We ran r2SCAN meta-GGA on WC-type VN (space group P-6m2) and found that its phonon energy at which the cumulative resistivity at 77 K reaches 50% of its total is 20 meV.

We ran r2SCAN+rVV10 on monoclinic InBa2SbO (space group P21/m) (remark: without LO-TO splitting) and found that its top zone-centre optical mode is 393 cm-1.

We ran r2SCAN + SOC on valence-band holes in orthorhombic SnZnLa2S5 (space group Cmc21) (remark: The undoped crystal's own electrons and holes change the coefficient by 10 μV/K or more up to 10¹⁹ per cm³ at 900 K, and the second set's often at heavier doping and lower temperature too. Those values hang on the gap, and on giving electrons and holes the same relaxation time. r2SCAN usually makes a gap too narrow. HSE06 gives these bands a gap of 1.09 eV) and found that its Seebeck coefficient α for a doping density of 1e+18/cm³ at 600 K is 648 μV/K, its Seebeck coefficient α for a doping density of 1e+19/cm³ at 600 K is 457 μV/K, its Seebeck coefficient α for a doping density of 1e+20/cm³ at 600 K is 265 μV/K and its Seebeck coefficient α for a doping density of 1e+21/cm³ at 600 K is 104 μV/K.

We ran r2SCAN meta-GGA on cubic Ni2TiMg3 (space group Fd-3m) and found that its plasma frequency is 2.7 eV, its rms electron speed at EF is 0.32 ×10⁶ m/s, its spin-summed density of states at the Fermi energy is 0.44 per eV per atom, its electron–phonon mass-enhancement parameter λ is 0.19, its λtr is 0.19 and its energy below which phonons contribute 50% of the transport coupling constant λtr is 24 meV.

When conduction electrons in orthorhombic IrScSi (space group Pnma) is calculated with HSE06 + SOC, the Seebeck coefficient α for a doping density of 1e+18/cm³ at 900 K is 2 μV/K, the Seebeck coefficient α for a doping density of 1e+19/cm³ at 900 K is 1 μV/K, the Seebeck coefficient α for a doping density of 1e+20/cm³ at 900 K is -6 μV/K and the Seebeck coefficient α for a doping density of 1e+21/cm³ at 900 K is -63 μV/K.

We ran r2SCAN+U on monoclinic Mn3Cu2O8 (space group C2/m) (600 K) and found that its phonon frequency below which 50% of the heat is carried is 79 cm-1 and its phonon frequency below which 90% of the heat is carried is 245 cm-1.

We ran r2SCAN meta-GGA on tetragonal TiAlN2 (space group P4/mmm) and found that its electron–phonon mass-enhancement parameter λ is 0.49, its Σλ_ν/λ for the three lowest phonon branches (ν = 1–3) is 57 %, its critical temperature for superconductivity is 2.2 K, its anisotropic Tc is 19 K, its McMillan superconducting critical temperature is 2.6 K and its Tc (Allen-Dynes) is 2.6 K.

We ran r2SCAN+rVV10 on tetragonal Bi4RuI2 (space group I4/m) and found that its F_vib(50 K) is 14 meV per atom, its F_vib(100 K) is 4 meV per atom, its F_vib(200 K) is -31 meV per atom, its F_vib(298 K) is -78 meV per atom, its F_vib(600 K) is -267 meV per atom and its F_vib(1000 K) is -577 meV per atom.

When monoclinic AgSbSe2F6 (space group C2/c) is calculated with r2SCAN meta-GGA, the frequency of the highest polar LO mode is 675 cm-1.

When orthorhombic PtCuO2 (space group Pmna) is calculated with r2SCAN meta-GGA (remark: without LO-TO splitting), the top zone-centre optical mode is 652 cm-1.

When rhombohedral LaNaSe2 (space group R-3m) is calculated with r2SCAN and r2SCAN+rVV10, the ε∞ is 5.37, the ionic part of the relative permittivity is 8.01, the index of refraction (n) is 2.32, the double refraction is 0.258, the sub-gap reflectivity R is 0.158 and the high-frequency polarizability α∞ is 15.9 Å³ per formula unit.

When rhombohedral PdNi3Mg3O8 (space group R-3m) is calculated with r2SCAN+U and HSE06, the frequency of the highest polar LO mode is 669 cm-1.